DFT results

The point defect H_i in Cu2O (Pn-3m, No. 224) (net magnetization 1 μB (q = 0), 0 μB (q = -1), metastable geometry for q = 0) was studied in r2SCAN meta-GGA (remark: one vibration describes it poorly; the carrier changes its orbital on the way; from an extrapolated curve; such barriers missed their lab check, and real ones can be far lower), where its electron capture barrier E_b (classical, CCD, initial charge state q = 0) equals 0.86 eV. Zn-site vanadium in ZnO (total magnetic moment 0 μB for q = +3 and 1 μB for q = +2) was studied in DD-r²SCAN (remark: from an extrapolated curve; such barriers missed their lab check, and real ones can be far lower), where its electron capture barrier E_b (classical, CCD, initial charge state q = +3) equals 0.29 eV. The point defect Ru_Ti in rutile TiO2 (total magnetic moment 1 μB for q = +3 and 2 μB for q = +2) was studied in DD-r²SCAN (remark: depends on the cell's size; from an extrapolated curve; such barriers missed their lab check, and real ones can be far lower), where its electron capture barrier E_b (classical, CCD, initial charge state q = +3) equals 2.15 eV and its Marcus barrier height for electron trapping at the defect with charge +3 equals 1.90 eV. The point defect O_i in HfZrO4 (Pc, No. 7) (net magnetization 0 μB (q = +2), 1 μB (q = +1), metastable geometry for q = +1) was studied in r2SCAN meta-GGA (remark: one charge is never the lowest (negative U); the carrier changes its orbital on the way; from an extrapolated curve; such barriers missed their lab check, and real ones can be far lower), where its electron capture barrier E_b (classical, CCD, initial charge state q = +2) equals 0.06 eV and its Marcus barrier height for electron trapping at the defect with charge +2 equals 0.00 eV. The (N_O + V_In) complex in bixbyite In2O3 (Ia-3, No. 206) (6-coordinate In site, mean In–O bond length 2.19 Å, spin-only moments 0 μB (charge +2) and 1 μB (charge +1)) was studied in DD-r²SCAN (remark: it has rearranged away from the named sites; one charge is never the lowest (negative U); from an extrapolated curve; such barriers missed their lab check, and real ones can be far lower), where its electron capture barrier E_b (classical, CCD, initial charge state q = +2) equals 0.10 eV and its Marcus barrier height for electron trapping at the defect with charge +2 equals 0.10 eV. The (Bi_Si + Te_Si) complex in Si (total magnetic moment 1 μB for q = +2 and 0 μB for q = +1) was studied in DD-r²SCAN (remark: one charge is never the lowest (negative U); it has rearranged away from the named sites; the pair isn't bound at some charges; such barriers missed their lab check, and real ones can be far lower), where its classical hole capture barrier at charge +1 from the configuration coordinate diagram equals 0.08 eV and its hole capture barrier from Marcus theory (initial charge state +1) equals 0.06 eV. The (Hf_Si + Na_i) complex in alpha-quartz SiO2 (total magnetic moment 0 μB for q = +1 and 1 μB for q = 0) was studied in HISS (remark: one charge is never the lowest (negative U); the carrier changes its orbital on the way; from an extrapolated curve; such barriers missed their lab check, and real ones can be far lower), where its electron capture barrier E_b (classical, CCD, initial charge state q = +1) equals 0.03 eV and its Marcus barrier height for electron trapping at the defect with charge +1 equals 0.03 eV. Within HSE06 hybrid DFT, the point defect H_i in zinc-blende BN (net magnetization 1 μB (q = 0), 0 μB (q = -1), metastable geometry for q = 0) (remark: such barriers missed their lab check, and real ones can be far lower) is found to have an electron capture barrier E_b (classical, CCD, initial charge state q = 0) of 0.67 eV, a Marcus barrier height for electron trapping at the defect with charge 0 of 0.05 eV and a hole capture barrier from Marcus theory (initial charge state -1) of 0.91 eV. Within HISS, As on N's site next to interstitial N in wurtzite GaN (P63mc) (net spin 0 μB at charge +3 and 1 μB at charge +2) (remark: it has rearranged away from the named sites; one charge is never the lowest (negative U); one vibration describes it poorly; such barriers missed their lab check, and real ones can be far lower) is found to have a classical hole capture barrier at charge +2 from the configuration coordinate diagram of 0.00 eV. The (C_O + La_Hf) complex in monoclinic HfO2 (O sublattice position coordinated by 4 Hf atoms, mean separation 2.20 Å, total spin magnetization 0 μB (charge state -1), 1 μB (charge state -2), metastable state of the -1 defect) was studied in HSE06 hybrid DFT (remark: a lower electronic state was found; such barriers missed their lab check, and real ones can be far lower), where its electron capture barrier E_b (classical, CCD, initial charge state q = -1) equals 1.41 eV and its Marcus barrier height for electron trapping at the defect with charge -1 equals 1.41 eV. Within DD-r²SCAN, a vacancy of Y in cubic Y2O3 (Ia-3) (on the Y site with 6 O neighbours at a mean 2.28 Å, net spin 1 μB at charge 0 and 0 μB at charge -1) (remark: one charge is never the lowest (negative U); the host also self-traps holes; from an extrapolated curve; such barriers missed their lab check, and real ones can be far lower) is found to have a classical hole capture barrier at charge -1 from the configuration coordinate diagram of 0.21 eV. Within HSE06 hybrid DFT, vanadium (V, which isn't a vacancy) on Ga's site in beta-Ga2O3 (C2/m) (on the Ga site with 6 O neighbours at a mean 2.00 Å, net spin 0 μB at charge +2 and 1 μB at charge +1, in a metastable form at charge +2) (remark: the host also self-traps holes; such barriers missed their lab check, and real ones can be far lower) is found to have a classical hole capture barrier at charge +1 from the configuration coordinate diagram of 0.00 eV and a hole capture barrier from Marcus theory (initial charge state +1) of 0.00 eV. Within r2SCAN meta-GGA, the point defect Cu_i in corundum (Al2O3) (total magnetic moment 2 μB for q = +3 and 1 μB for q = +2) (remark: such barriers missed their lab check, and real ones can be far lower) is found to have a classical hole capture barrier at charge +2 from the configuration coordinate diagram of 0.09 eV and a hole capture barrier from Marcus theory (initial charge state +2) of 0.09 eV. The (Ge_Si + P_Si) complex in β-Si3N4 (P6_3/m, No. 176) (total magnetic moment 1 μB for q = -2 and 0 μB for q = -3) was studied in DD-r²SCAN (remark: it has rearranged away from the named sites; one charge is never the lowest (negative U); the pair isn't bound at some charges; such barriers missed their lab check, and real ones can be far lower), where its electron capture barrier E_b (classical, CCD, initial charge state q = -2) equals 0.03 eV and its Marcus barrier height for electron trapping at the defect with charge -2 equals 0.02 eV. Within HISS, the (C_As + V_Ga) complex in GaAs (total magnetic moment 2 μB for q = -2 and 1 μB for q = -3) (remark: the pair isn't bound at some charges; such barriers missed their lab check, and real ones can be far lower) is found to have an electron capture barrier E_b (classical, CCD, initial charge state q = -2) of 0.14 eV, a Marcus barrier height for electron trapping at the defect with charge -2 of 0.25 eV and a hole capture barrier from Marcus theory (initial charge state -3) of 0.28 eV. Mn on Zr's site in monoclinic ZrO2 (P21/c) (net spin 3 μB at charge 0 and 4 μB at charge -1) was studied in HISS (remark: the host also self-traps holes; such barriers missed their lab check, and real ones can be far lower), where its classical hole capture barrier at charge -1 from the configuration coordinate diagram equals 0.13 eV and its hole capture barrier from Marcus theory (initial charge state -1) equals 0.07 eV.